Computed values

Within hybrid DFT (HSE06), CsClF2 in R-3m, rhombohedral is found to have a calculated band gap of 5.5 eV.
Within DFT (r2SCAN), K3In3Ge12Si8 in Pm-3n, cubic is found to have a density of 4.15 g/cm³, an energy above competing phases of 20 meV/atom and a cohesive energy of 3.70 eV/atom.
Within a model fitted to full electron-phonon transport (PBEsol, on bands fitted to HSE06's, with spin-orbit coupling), ZnBe3Se4 in Pmm2 (carriers: holes) is found to have a best power factor with holes, as a mean over directions, by a model fitted to full matrix elements of 8.3 μW/(cm K²).
Within r2SCAN+rVV10, Sr2BeAl in R3m (remark: the magnetic order is undecided) is found to have a largest atomic moment of 0.10 μB, a magnetisation of 0.05 T and a size of the spin polarisation at Fermi level of 8 %.
Within Boltzmann equation in PET-MAD, on a structure that the potential relaxed and DFT didn't, InRh3S6 in I4_1/amd, tetragonal (temperature: 300) is found to have a share of the lattice thermal conductivity that is tunnelling between modes at 300 K by the Boltzmann equation in a learned potential of 3.27 %, a share of the heat-carrying phonons' scattering that is by four-phonon collisions at 300 K by the Boltzmann equation in a learned potential of 3.1 %, a free path beyond which half of the heat is carried at 300 K by the Boltzmann equation in a learned potential of 103.2 nm, a lattice thermal conductivity along a at 300 K by the Boltzmann equation in a learned potential of 10.22 W/(m K), a lattice thermal conductivity along b at 300 K by the Boltzmann equation in a learned potential of 10.22 W/(m K) and a lattice thermal conductivity along c at 300 K by the Boltzmann equation in a learned potential of 7.47 W/(m K).
K2Ni3TeO8 in P2_1/c, monoclinic was studied in r2SCAN+U, where its calculated least direct gap equals 0.44 eV.
Within DFT (r2SCAN), TiV2B4(150) surface in Immm, orthorhombic is found to have a work function of 4.7 eV.
LiGaAs4 in P41 was studied in r2SCANh, of the electrons alone, at long wavelengths, where its refractive index equals 3.019 and its birefringence equals 0.111.
PtSiS in P213 (carriers: both) was studied in full matrix elements in PBEsol, on HSE06's bands, where its hole mobility from full matrix elements equals 510 cm²/(V s).
HfCo3B2 in P6/mmm was studied in DFT (r2SCAN), where its magnetic moment equals 0.0 μB per atom.
LiAlSi2N4 in Pc was studied in DFT (r2SCAN), where its shear modulus equals 132 GPa and its Young's modulus equals 322 GPa.
Within r2SCAN+rVV10, Ge3TeSe2 in P3m1, trigonal is found to have a shear modulus of 27 GPa and a Young's modulus of 67 GPa.